| crystal | symmetry | theory | remark | enthalpy of formation [eV per atom] |
|---|---|---|---|---|
| Rb2PdAgF6 | I4/mmm | DFT (r2SCAN) | doubtful: it includes the strain energy of another functional's geometry | -2.1 |